At the GGA-PBEsol level, the band of the Mo-O stretch of O bonded to Mo and Si (mixed with the Si-O stretch of O bonded to Mo and Si; motion of the slab's own bonds; one mode per cell) at the reacting site after the step O-H* + MoO2Cl2 → O-MoO2Cl* + HCl on Si(100)-(2×1):H,OH (one of each per dimer, OH at the same end of every dimer in a row) (1.2 nm² surface cell) (remark: the product may have lower forms) shows a harmonic wavenumber of 538 cm^-1.

According to ωB97X-D3(BJ), gaseous NbCl3 (name: niobium trichloride) has a harmonic normal-mode frequency no. 1 of 6 counted from the lowest of 38 cm^-1, a harmonic normal-mode frequency no. 2 of 6 counted from the lowest of 71 cm^-1, a harmonic normal-mode frequency no. 3 of 6 counted from the lowest of 102 cm^-1, a harmonic normal-mode frequency no. 4 of 6 counted from the lowest of 384 cm^-1, a harmonic normal-mode frequency no. 5 of 6 counted from the lowest of 389 cm^-1 and a harmonic normal-mode frequency no. 6 of 6 counted from the lowest of 458 cm^-1.

According to HSE06 at r2SCAN's lattice, N incorporated on the O sublattice (N(O)) in ZrHfO4 in Pc, monoclinic (polar orthorhombic phase, Hf and Zr in alternate (001) planes, charge +3, at a 3-fold site of O, C1 symmetry, local vibrational mode: the highest of 2, mainly a stretch of O-N) (remark: its lab check passed, but had no case like this; the structure may be metastable in r2SCAN) has a harmonic wavenumber of 999 cm^-1.

At the r2SCAN+rVV10 level, the band of the O-H stretch of OH bonded to Hf (the 2nd highest in wavenumber of 3 such; one mode per cell) at the reacting site before the step Hf-O-H* + HfCl4 → Hf-O-HfCl3* + HCl (earlier: HfCl4 binds at O-H and loses Cl as HCl, then H2O replaces the grafted group's Cl with OH, releasing HCl (three times)) on α-cristobalite SiO2(101) with 4.9 single silanols per nm² (1.6 nm² cell) (remark: such values missed their lab check in r2SCAN+rVV10) shows a harmonic wavenumber of 3852 cm^-1, a Morse-estimated fundamental ν01 of 3667 cm^-1 and a harmonic wavenumber ν̃ of the deuterated analogue (D instead of H) of 2806 cm^-1.

At the PBEsol at r2SCAN's lattice level, Fe on Ga's site next to interstitial N in wurtzite GaN in P63mc (charge -1, Cs symmetry, local vibrational mode: the 3rd highest of 3, in a phonon gap) (remark: its lab check passed, but had no case like this) shows a harmonic wavenumber of 454 cm^-1.

According to GGA-PBEsol, the band of the O-H stretch of OH bonded to two Hf (the lower in wavenumber of 2 such; one mode per cell) at the reacting site after the step O-HfCl3* + H2O → O-HfCl2(OH)* + HCl (earlier: HfCl4 binds at O-H and loses Cl as HCl) on hydroxylated (-111) face of monoclinic-phase HfO2 with singly coordinated OH at 2.3 nm⁻² and bridging OH at 2.3 nm⁻² (1.3 nm² surface cell) (remark: such values missed their lab check in r2SCAN+rVV10; the product may have lower forms) has a harmonic wavenumber of 3588 cm^-1.

According to rev-vdW-DF2, the band of the antisymmetric deformation of CH3 bonded to C (mixed with the umbrella of CH3 bonded to O; antisymmetric deformation of CH3 bonded to O; 5 modes per cell) at the reacting site after the step N-H* + Hf(MeCp)2Me(OMe) → N-Hf(MeCp)2(OMe)* + CH4 on β-Si3N4(0001) surface terminated with 6.0 NH2 and 6.0 NH per nm² (1.5 nm² surface cell) (remark: such values missed their lab check in r2SCAN+rVV10; the product may have lower forms) has an ω_harm (intensity-weighted mean) of 1432 cm^-1.

At the HSE06 at r2SCAN's lattice level, the complex formed by a missing Si atom and a C-on-Si antisite defect (v(Si)–C(Si)) in 4H-SiC (4H polytype, charge -1, Cs symmetry, local vibrational mode: the 3rd highest of 3, mostly of atoms other than the defect's C, in a phonon gap) (remark: its lab check passed, but had no case like this; the ground state's spin is unsure) shows a harmonic wavenumber of 686 cm^-1.

According to rev-vdW-DF2, the band of the in-plane vibration of H bonded to three Mo (the lower in wavenumber of 2 such; one mode per cell) at the reacting site before the step F* + H* → HF (earlier: HF dissociates at a bond to H) on pristine Mo(110) slab (1.1 nm² surface cell) (remark: such values missed their lab check in r2SCAN+rVV10) has a harmonic wavenumber of 760 cm^-1.

At the r2SCAN+rVV10 level, the band of the antisymmetric Zn-F stretch of F bonded to two Zn (mixed with the skeletal bend at Zn bonded to two F and two O; skeletal bend at Zn bonded to four F and O; the higher in wavenumber of 2 such; 8 modes per cell) on fluorinated wurtzite ZnO(10-10), with 11.9 F per nm² (1.3 nm² surface cell) (remark: such values missed their lab check in r2SCAN+rVV10) shows an ω_harm (intensity-weighted mean) of 418 cm^-1.

According to r2SCAN+rVV10, the band of the rock of CH3 bonded to Ru and Si (the 2nd highest in wavenumber of 3 such; one mode per cell) at the reacting site before the step Cl* + SiMe3* → SiMe3Cl (earlier: SiMe3Cl dissociates at its bond to Cl) on bare Ru(0001) (1.0 nm² cell) (remark: such values missed their lab check in r2SCAN+rVV10) has a harmonic wavenumber of 772 cm^-1.

At the rev-vdW-DF2 level, the band of the Al-O stretch of OH bonded to Al (one mode per cell) on saturated AlN(10-10) with one Al–OH bond per topmost Al and one N–H bond per topmost N (0.9 nm² surface cell) shows a harmonic wavenumber of 777 cm^-1.

According to r²SCAN, the complex formed by Y incorporated on the Al sublattice and C incorporated on the Al sublattice (Y(Al)–C(Al)) in corundum (Al2O3) (charge +1, C1 symmetry, local vibrational mode: the 2nd highest of 3) (remark: its lab check passed, but had no case like this) has a harmonic wavenumber of 1409 cm^-1 and a harmonic wavenumber ν̃ with the defect's carbon-12 atom replaced by carbon-13 of 1368 cm^-1.

At the r²SCAN level, the complex formed by Na incorporated on the Mg sublattice and B incorporated on the Mg sublattice (Na(Mg)–B(Mg)) in rock-salt MgO (charge 0, Cs symmetry, local vibrational mode: the 3rd highest of 4, mostly of atoms other than the defect's B and Na) (remark: its lab check passed, but had no case like this) shows a harmonic wavenumber of 852 cm^-1 and a harmonic LVM frequency for ¹⁰B instead of ¹¹B at the defect B site of 854 cm^-1.

According to ωB97X-D3(BJ), gaseous NiFCl⁺ (quartet, cation of: chlorofluoronickel) (remark: a ground state's spin is unsure) has a harmonic normal-mode frequency no. 1 of 4 counted from the lowest of 35 cm^-1, a harmonic normal-mode frequency no. 2 of 4 counted from the lowest of 122 cm^-1, a harmonic normal-mode frequency no. 3 of 4 counted from the lowest of 246 cm^-1 and a harmonic normal-mode frequency no. 4 of 4 counted from the lowest of 801 cm^-1.

According to ωB97X-D3(BJ), gaseous SiI2⁺ (doublet, cation of: diiodosilylene) has a harmonic normal-mode frequency no. 1 of 3 counted from the lowest of 90 cm^-1, a harmonic normal-mode frequency no. 2 of 3 counted from the lowest of 341 cm^-1 and a harmonic normal-mode frequency no. 3 of 3 counted from the lowest of 508 cm^-1.

At the r²SCAN level, the complex formed by an O self-interstitial and Al incorporated on the Ga sublattice (O(i)–Al(Ga)) in ZnGaInO4 in P2/m, monoclinic (Ga and Zn ordered in rows, charge +2, C1 symmetry, local vibrational mode: the 4th highest of 5, mostly of atoms other than the defect's O and Al) (remark: its lab check passed, but had no case like this; may lie within the host's longitudinal optical band) shows a harmonic wavenumber of 734 cm^-1.

According to ωB97X-D3(BJ), gaseous PCl3 (name: phosphorus trichloride) has a harmonic normal-mode frequency no. 1 of 6 counted from the lowest of 193 cm^-1, a harmonic normal-mode frequency no. 2 of 6 counted from the lowest of 193 cm^-1, a harmonic normal-mode frequency no. 3 of 6 counted from the lowest of 268 cm^-1, a harmonic normal-mode frequency no. 4 of 6 counted from the lowest of 528 cm^-1, a harmonic normal-mode frequency no. 5 of 6 counted from the lowest of 528 cm^-1 and a harmonic normal-mode frequency no. 6 of 6 counted from the lowest of 538 cm^-1.

According to RPBE at r2SCAN's lattice, the complex formed by H in an interstitial position and Hf incorporated on the Zr sublattice (H(i)–Hf(Zr)) in monoclinic ZrO2 (charge -1, C1 symmetry, local vibrational mode: the highest of 3) has a harmonic wavenumber of 1427 cm^-1.

According to GGA-PBEsol, the band of the wag of CH2 bonded to C and N (mixed with the umbrella of CH3 bonded to C; 3 modes per cell) at the reacting site after the step Ge-H* + Hf(NEtMe)4 → Ge-Hf(NEtMe)3* + HNEtMe on Ge(100)-(2×1), with one H on each dimer atom (1.3 nm² cell) (remark: the product may have lower forms) has an ω_harm (intensity-weighted mean) of 1313 cm^-1.

At the GGA-PBEsol level, the band of the bend of OH bonded to three La (the highest in wavenumber of 6 such; one mode per cell) on hydroxylated hexagonal La2O3(0001), with 10.0 OH per nm² (1.2 nm² cell) (remark: such values missed their lab check in r2SCAN+rVV10; one of several forms of this termination) shows a harmonic wavenumber of 1105 cm^-1.